formula  system  functional  remark  mean length of the stretching bonds [Å]
amorphous SiO$_{2}$ surface with 4.1 OH groups per nm²  band of the Si-O stretch of OH bonded to Si (mixed with the bend of OH bonded to Si; motion of the slab's own bonds; the higher in wavenumber of 2 such; one mode per cell) at the reacting site after the step O-H* + SiMe3(OMe) → O-SiMe2(OMe)* + CH4, in-plane cell area of 1.5 nm²  rev-vdW-DF2  one small patch, and a learned potential made the glass; the product may have lower forms  1.610